DFT results

With r2SCAN+rVV10, we obtain for the band of the Hf-H stretch of HfH bonded to two Cl and two O (one mode per cell) at the reacting site after the step O-HfCl3* + H2 → O-HfHCl2* + HCl (earlier: HfCl4 binds at O-H and loses Cl as HCl) on low-cristobalite SiO₂(101) (single-silanol coverage: 4.9 nm⁻²) (simulation cell of 1.6 nm²) (remark: the product may have lower forms) a mean length of the bonds involved in the stretch of 1.843 Å and a Cartesian interatomic force constant along the bond of 10.5 eV/Å².
With GGA-PBEsol, we obtain for the band of the symmetric C-H stretch of CH3 bonded to three Ru (2 modes per cell) at the reacting site before the step AlMe2* → AlMe* + Me* (earlier: AlMe3 monomer dissociates at its bond to Me) on bare Ru(0001) (1.0 nm² cell) (remark: one Me had left the Al atom beforehand, which the equation doesn't show; other bonds also changed, which the equation doesn't show) a mean length of the bonds involved in the stretch of 1.136 Å.
Calculations on the band of the C-C stretch of CH bonded to two C and Ru (mixed with the bend of CH bonded to two C and Ru; the 2nd highest in wavenumber of 3 such; one mode per cell) at the reacting site after the step Si-H* + Ru(EtCp)(dmpd) → Si-Ru(EtCp)* + Hdmpd (dmpd = 2,4-dimethylpentadienyl) on H-terminated Si(100)-(2×1) (one H per dimer atom) (simulation cell of 1.2 nm²) with GGA-PBEsol (remark: the product may have lower forms) yield a mean length of the bonds involved in the stretch of 1.426 Å.
Calculations on the band of the O-H stretch of weakly hydrogen-bonded OH bonded to Ge and Hf (one mode per cell) at the reacting site after the step O-H* + HfCl4 → O-HfCl3* + HCl on Ge(100)-(2×1), with one OH and one H on each dimer, and every OH on the same side of the row (1.3 nm² cell) with r2SCAN+rVV10 (remark: the product may have lower forms) yield a mean length of the bonds involved in the stretch of 0.972 Å, a Cartesian interatomic force constant along the bond of 44.9 eV/Å² and a H···Cl H-bond distance of 2.42 Å.
Calculations on the band of the N-C stretch of CH3 bonded to N (mixed with the N-C stretch of CH2 bonded to C and N; C-C stretch of CH3 bonded to C; one mode per cell) at the reacting site after the step N-Hf(NH2)(NEtMe)2* + NH3 → N-Hf(NH2)2(NEtMe)* + HNEtMe (earlier: Hf(NEtMe)4 binds at N-H and loses NEtMe as HNEtMe, then NH3 replaces the grafted group's NEtMe with NH2, releasing HNEtMe) on β-Si3N4(0001) with 6.0 NH2 and 6.0 NH per nm² (1.5 nm² cell) with r2SCAN+rVV10 (remark: the product may have lower forms) yield a mean length of the bonds involved in the stretch of 1.452 Å, a Cartesian interatomic force constant along the bond of 19.5 eV/Å² and a share of the assigned vibration in the band of 35 %.
With r2SCAN+rVV10, we obtain for the band of the antisymmetric C-H stretch of CH3 bonded to Al (10 modes per cell) at the reacting site after the step O-SiMe3* + Al2Me6 → O-Al2Me5* + SiMe4 (earlier: SiMe3(NMe2) binds at O-H and loses NMe2 as HNMe2) on hydroxylated α-Al₂O₃(0001) surface with 15.3 bridging OH groups per nm² (simulation cell of 1.4 nm²) (remark: the product may have lower forms) a mean length of the bonds involved in the stretch of 1.097 Å and a Cartesian interatomic force constant along the bond of 29.4 eV/Å².
With rev-vdW-DF2, we obtain for the band of the Ga-O stretch of OH bonded to Ga (one mode per cell) at the reacting site after the step O-H* + SiMe3(NMe2) → O-SiMe3* + HNMe2 on a-InGaZnO₄ (6.9 OH/nm²) (simulation cell of 1.2 nm²) (remark: one small patch, and a learned potential made the glass; the product may have lower forms) a mean length of the bonds involved in the stretch of 1.841 Å.